First-principles data

amorphous In-Ga-Zn oxide (In:Ga:Zn = 10:1:1), O atom (bonded to 4 In at 2.10 to 2.32 Å), defect-free, quenched sample 6
functional: LAK on r2SCAN geometries
remark: such values missed their lab check; a learned potential made the glass
¹⁷O quadrupolar coupling constant C_Q: -2.11 MHz

amorphous-phase Ga₂O₃, O atom (neighbours Ga at 1.87 Å (which has 5 O), Ga at 1.90 Å (5 O), Ga at 2.09 Å (4 O), Ga at 2.11 Å (5 O); 2.28 Å from the defect) at an O vacancy holding one H (charge 0; as H on metal; the missing O was bonded to 3 Ga; nearest metals Ga at 1.6 Å, Ga at 1.8 Å, Ga at 2.3 Å, Ga at 3.3 Å and Ga at 3.7 Å)
functional: LAK on r2SCAN geometries
remark: not checked against measurements; a learned potential made the glass; this form is never the stable one in HSE06
¹⁷O isotropic hyperfine coupling constant: -119 MHz
¹⁷O HFC tensor principal value of least magnitude: -107 MHz
intermediate-magnitude ¹⁷O A-tensor principal component: -108 MHz
largest-magnitude principal value of the ¹⁷O hyperfine tensor: -142 MHz

a single Mn adatom at a B step (with a triangular microfacet) of Au(111)
functional: transition-state theory on RPBE with r2SCAN+rVV10's prefactor
remark: the same calculation in r2SCAN+rVV10 missed its lab check on barriers; the adatom is metastable, as it's lower once it enters or rearranges the surface; the prefactor is assumed, and may be tenfold off; only a scale, as the barrier is under 3 kT
k_ex,down per path (T = 25 °C): 1e+12 s⁻¹
k_ex,down per path (T = 100 °C): 1.2e+12 s⁻¹
k_ex,down per path (T = 250 °C): 1.5e+12 s⁻¹
k_ex,down per path (T = 400 °C): 1.6e+12 s⁻¹

CH₃CH(CH₃)OH(ad) → CH₃C(CH₃)OH(ad) + H(ad) on EtCp/Rh(111) (EtCp precoverage 1.9 × 10¹⁴ cm⁻²), lateral cell area: 1.57 nm²
functional: RPBE//rev-vdW-DF2
barrier height from the adsorbed reactant to the transition state: 0.93 eV

ferroelectric orthorhombic HfO₂, titanium incorporated on the hafnium sublattice adjacent to a vacancy on the oxygen sublattice, charge -1, spin 1/2, on the O site with 4 Hf at a mean 2.18 Å, about C1 symmetry, nucleus: Hf with 6 O at 2.04 to 2.21 Å, 3.35 Å from the atom with the most spin
functional: HSE06
remark: hardly checked against measurements for such a metal; the electron may be partly the host's own; the isotropic part lacks core polarization
isotropic hyperfine coupling constant of ¹⁷⁷Hf: -3.92 MHz
¹⁷⁷Hf anisotropic hyperfine parameter b (A∥ = a + 2b): 0.76 MHz

clean Ge(100)-p(2×2) surface with asymmetric dimers, C atom (bonded to 3 H and Al; one of 2 alike) of intact adsorbed AlMe3, coverage = 0.78/nm2
functional: r2SCAN on r2SCAN+rVV10 geometries
remark: at best metastable, as a reacted form is lower
ground-state QTAIM charge of C: -0.78 e
C Bader charge (core-hole state, incl. hole charge): -1.42 e
adsorbate Bader electron gain in the core-hole state (overstates charge transfer): 0.24

Mo₂C in Pbcn, orthorhombic, diffusion of interstitial boron, fastest direction: [001]
functional: PBEsol + harmonic transition-state theory on rescaled r2SCAN geometries and vibrations
remark: not checked against measurements; one saddle of the network is mostly a move of host atoms, with an assumed prefactor; most of the impurity would be trapped at vacancies, so a measured diffusivity would be lower
base-10 logarithm of the diffusivity D (m²/s) at 100 °C: -36.3
base-10 logarithm of the diffusivity D (m²/s) at 400 °C: -22.8
base-10 logarithm of the diffusivity D (m²/s) at 800 °C: -16.5
diffusion E_a (local Arrhenius slope, 400 °C): 2.26 eV
log₁₀[D₀/(m² s⁻¹)] at 400 °C: -5.9

Si₂Cl₆(ads) → SiCl₂SiCl₃(ads) + Cl(ads) on Si-terminated tetragonal MoSi₂(112), (CH₃)₃CN-precovered at 2.4 nm⁻², lateral cell area: 1.65 nm²
functional: r2SCAN+rVV10//rev-vdW-DF2
remark: the same calculation in rev-vdW-DF2 missed its lab check on clean surfaces' barriers; the barrier may be too low, as DFT didn't follow the whole path
barrier height from the adsorbed reactant to the transition state: 0.86 eV
E_TS relative to the gas-phase reactant: 0.33 eV

Si dangling bond with O_3 back-bonding and an added S, near the SiO₂-on-Si(110) interface, 4.3 Å from interface 2 on the amorphous SiO₂ side
functional: HSE06
remark: one site in one model
M_tot (spin) for charge state 0: 1 Bohr magnetons
S–Si bond length, the shortest bond of the S atom, in charge state 0: 2.085 Å
net atomic charge on the S atom from IAO population analysis, charge state 0: -0.20 e
Hirshfeld spin population of the most spin-polarized atom, S, charge state 0: 0.81 Bohr magnetons

alpha-Al₂O₃, fluorine incorporated on the oxygen sublattice adjacent to germanium incorporated on the aluminum sublattice, charge -1, spin 1/2, about C1 symmetry, nucleus: Al with 6 O at 1.87 to 2.03 Å, 3.03 Å from the atom with the most spin
functional: DD-PBE0 on HSE06 geometries
remark: this charge is never the stable one; the isotropic part lacks core polarization
²⁷Al isotropic hyperfine coupling constant: 14.8 MHz
²⁷Al dipolar hyperfine coupling b (A_∥ = a_iso + 2b): 3.50 MHz

ZB InP, silicon incorporated on the indium sublattice adjacent to a vacancy on the phosphorus sublattice, charge +1, Cs symmetry, local vibrational mode: the 5th highest of 5, in a phonon gap
functional: r2SCAN
remark: its lab check passed, but had no case like this
harmonic frequency: 186 1/cm

heavily beryllium-doped 3C-SiC (F-43m) with 1.56% silicon-site substitution (7.6×10²⁰ cm⁻³), neutral dopants in a periodic supercell, lattice constants fixed at the undoped r2SCAN values, 3m site symmetry, without SOC
functional: r2SCAN
remark: not checked against measurements; another form is close in energy, and other methods may prefer it
ΔE_V on doping (host-core aligned): 0.082 eV
fraction of spectral weight preserved at the valence band edge: 79 %
fraction of the valence band edge state on beryllium: 2.6 %
valence band edge spin splitting (minority minus majority): -0.031 eV
doping-induced conduction band edge shift (aligned at the host cores): 0.071 eV
spectral weight retained by the conduction band edge: 99 %

RhSi in Pnma, orthorhombic, interstitial platinum
functional: PBEsol on r2SCAN geometries
remark: not checked against measurements; it pushes an atom of Rh off its site
dissolution energy of Pt, referenced to bulk Pt: 2.81 eV

4H-SiC, chlorine incorporated on the carbon sublattice adjacent to a carbon interstitial, at a hexagonal (h) C lattice site, total spin moment 1 μB in the 0 charge state and 0 μB in the -1 charge state
functional: HISS
remark: it has rearranged away from the named sites; such values missed their lab check
PL band width W(0 K) for hole capture by the -1 state: 0.50 eV

layered hexagonal phase of AlN containing beryllium at 25% and germanium at 25% of the cation sites, constrained to stay flat, zero stress, one Al₂₄Be₁₂Ge₁₂N₄₈ special quasirandom structure (SQS)
functional: r2SCAN
remark: not checked against measurements
energy relative to the wurtzite-type (B4) structure: 381.7 meV per formula unit

surface-hydroxylated bixbyite-structured Y₂O₃(111) bearing 3.1 bridge-bonded OH per nm², C atom (in C5H7O2; bonded to O and 2 C; one of 2 alike) of reacted acetylacetone (enol) (split into C5H7O2 (on Y) and H (on O)), coverage = 0.52/nm2
functional: r2SCAN+rVV10
remark: other products may be lower
d(C–O): 1.27 Å
C-C bond length (min): 1.40 Å
longest C–C bond: 1.51 Å
Δz above the uppermost heavy atom of the adsorbate-free surface: 1.4 Å

substitutional Ag at the Ni site 0.1 Å below the Ni/Si-terminated NiSi(010) surface, lattice constants ordered b < a < c
functional: rev-vdW-DF2
Ag z-coordinate relative to the top atoms of the clean slab (positive towards vacuum): 0.40 Å
Ag offset from the lattice site: 0.50 Å
Ag–Si nearest-neighbour distance: 2.57 Å
Ag–Ni nearest-neighbour distance: 2.70 Å
QTAIM charge of Ag: -0.12 e
Δr_max (host atoms): 0.47 Å

•As(Ga2As) dangling bond near the Al₂O₃/GaAs(001) interface with As termination, 1.2 Å into the GaAs from interface 1, the upper As-terminated (001) face of GaAs against Al2O3, total charge 0, reaction: As• + H2O → As-OH + H
functional: r2SCAN + harmonic transition-state theory
remark: one path at one site in one model; the released atom ends up bonded, not free; only H's modes are counted; no tunnelling; not checked against measurements
KIE (k_H/k_D) of the forward reaction at 125 °C: 5.5
KIE (k_H/k_D) of the forward reaction at 400 °C: 2.8
reverse H/D kinetic isotope effect at 125 °C: 2.2
reverse H/D kinetic isotope effect at 400 °C: 1.8

TaN in P6̄2m, hexagonal, bound P–vacancy pair, with the vacancy on the N site,, 5 Ta and 2 N around the phosphorus atom
functional: r2SCAN
smallest ħω of the three localized P modes in a rigid host lattice: 59 meV
ħω_2 of P in the frozen host (ω_1 ≤ ω_2 ≤ ω_3): 64 meV
highest of the three localised-mode energies of phosphorus (frozen host): 65 meV

amorphous InGaZnO_x (In/Ga/Zn molar ratio 3/2/1), O atom (bonded to 3 In and 1 Zn; to 4 In and 1 Zn without the defect; 3.22 Å from the defect) at an O vacancy holding two H (charge 0; as two H on metals; the missing O was bonded to 2 In, 1 Ga and 1 Zn; nearest metals Zn at 1.7 Å, Ga at 2.0 Å, In at 2.8 Å, In at 2.8 Å and In at 3.2 Å)
functional: r2SCAN
remark: such values missed their lab check; a learned potential made the glass; includes a lasting rearrangement of the glass
¹⁷O quadrupolar coupling constant C_Q: -2.22 MHz
asymmetry parameter η of the electric field gradient tensor: 0.14

added K atom in a-Cu₅₀Zr₅₀, relaxed from the largest voids, site-averaged
functional: PBEsol on r2SCAN geometries
remark: not checked against measurements; a learned potential made the glass
E_sol (ref. bulk K): 3.68 eV
solution energy at the saddle point of the lowest-barrier hop, relative to bulk K: 4.57 eV

gas-phase dissociation MgH(NEt2)⁻ → MgH + NEt2⁻
functional: ωB97M-V//ωB97X-D3(BJ)
remark: not checked against measurements; the ion is at best metastable
D(0 K): 2.40 eV

wurtzite GaN in P63mc, Sb on Ga's site, charge +1, 1 unpaired electron, no free-carrier scattering, averaged over directions
functional: r2SCAN + T-matrix and Boltzmann transport
remark: this method missed its lab check on dopants that give free carriers; the defect's scattering is probably a little low; leaves out scattering by the defect's spin or reorientation
lattice thermal conductivity at room temperature for a defect concentration of 1 × 10¹⁷ cm⁻³: 235 W/(m·K)
k_L (300 K, defect conc. 1e18 cm⁻³): 215 W/(m·K)
phonon contribution to the thermal conductivity at room temperature with 1 × 10¹⁹ defects per cm³: 159 W/(m·K)
lattice thermal conductivity at room temperature for a defect concentration of 1 × 10²⁰ cm⁻³: 66.9 W/(m·K)

the gas-phase protolysis Hf(CH3O)4 + CH3SH → Hf(CH3O)3(CH3S) + CH3OH
functional: r2SCAN-D4//ωB97X-D3(BJ)
remark: the same calculation in ωB97M-V missed its lab check on activation energies; the saddle lies below the separated products
activation enthalpy ΔH‡ at 298 K for the singlet pathway from isolated reactants: 0.5 kJ mol⁻¹

α-cristobalite SiO₂(101) slab with 4.9 single Si–OH groups per square nanometer of surface, reaction Sn-O-H* + ZnEt2 → Sn-O-ZnEt* + C2H6 (next cycle's ligand exchange; following O-H* + SnCl4 → O-SnCl3* + HCl and then O-SnCl3* + H2O → O-SnCl2(OH)* + HCl and then O-SnCl2(OH)* + H2O → O-SnCl(OH)2* + HCl and then O-SnCl(OH)2* + H2O → O-Sn(OH)3* + HCl; the grafted Sn is bonded to one O and one OH of the surface), lateral cell size 1.63 nm²
functional: r2SCAN+rVV10
remark: the starting surface has a lower form
E_HOMO (slab, vs. vacuum, before reaction): -7.86 eV
lowest unoccupied orbital energy of the unreacted slab on the vacuum scale: -2.91 eV
change in the slab's outward dipole per supercell on going from the initial surface to the saddle point: 0.11 e Å

clean (110) face of GaSb, neutral Zn atom on Ga's site, lateral cell area of 1.58 nm²
functional: rev-vdW-DF2//r2SCAN+rVV10
remark: r2SCAN+rVV10 missed its lab check
total-energy difference E_surface layer − E_6th layer: 0.07 eV
segregation energy from the sixth atomic layer to the second atomic layer, negative if favourable: 0.03 eV
6th-to-3rd-layer segregation energy, negative when segregation is favoured: 0.02 eV
ΔE_seg (L6 → L4), <0 favourable: 0.00 eV

otherwise adsorbate-free InN(101̄0) surface, reaction C2H5* + H* → C2H6(g) (recombinative desorption) at two bonded surface atoms (In-C2H5 and N-H), lateral cell area of 1.61 nm²
functional: HSE06-D3(BJ)//r2SCAN+rVV10
remark: r2SCAN+rVV10 missed its lab check on barriers
activation energy E_a: 2.46 eV
reverse activation energy from the adsorbed products: 1.08 eV

hexagonal La₂O₃ in P3̄m1, trigonal, germanium incorporated on the lanthanum sublattice adjacent to germanium incorporated on the lanthanum sublattice, charge -1, spin 1/2, about C1 symmetry, nucleus: Ge with 3 O at 1.93 to 1.97 Å, part of the defect, 4.18 Å from the atom with the most spin
functional: HSE06
remark: this charge is never the stable one; the isotropic part lacks core polarization
⁷³Ge isotropic HF parameter a: -0.25 MHz
b(⁷³Ge) (hyperfine tensor with A∥ = a + 2b): -0.04 MHz

amorphous indium gallium oxide with an atomic In:Ga ratio of 1:5, Ga atom (bonded to 4 O; 3.30 Å from the defect) at interstitial H (charge +1; as a hydroxyl; nearest metals Ga at 2.3 Å, In at 2.6 Å, Ga at 2.7 Å, In at 2.9 Å and In at 2.9 Å)
functional: r2SCAN
remark: such values missed their lab check; a learned potential made the glass; the sign means little, as η is near 1
quadrupole interaction constant C_Q of the ⁷¹Ga nucleus: 17.3 MHz
asymmetry parameter η of the electric field gradient tensor: 0.94

F on O's site in amorphous Ga-Zn oxide (Ga:Zn = 5:1), mean over sites
functional: DD-PBE0
remark: a learned potential made the glass; not checked against measurements; a lower hop is often missed; one hop doesn't show how mobile it is
minimum hopping barrier E_b of F in charge state +1: 1.31 eV

diffusion of the interstitial B along the coincidence interface of tetragonal WSi2(110) with Ti-terminated TiN(111), matched at 4:9 surface cells, rotated by 0.2°, TiN strained by 1.2% and 0.4%
functional: PBEsol
remark: the same calculation in r2SCAN missed its lab check; an idealized interface
migration barrier along [1̄11]: 2.42 eV
E_a for in-plane migration perpendicular to [1̄11]: 2.42 eV
lowest-direction migration energy relative to bulk: 0.88 eV
migration barrier in the easiest direction minus the bulk's, plus the segregation energy: -1.25 eV

adsorbed PH₃ on bare Re(0001), adsorbed as the whole molecule, 0.95 per square nanometre
functional: r2SCAN+rVV10
remark: at best metastable, as a reacted form is lower in r2SCAN+rVV10
surface deformation energy: 0.09 eV
deformation energy of the adsorbate: 0.03 eV
interaction energy between the deformed adsorbate and the deformed surface: -1.81 eV
adsorption energy contribution from nonlocal vdW correlation: -0.25 eV
adsorption ΔZPE: 0.09 eV
maximum adsorbate vibrational wavenumber (harmonic approximation): 2387 1/cm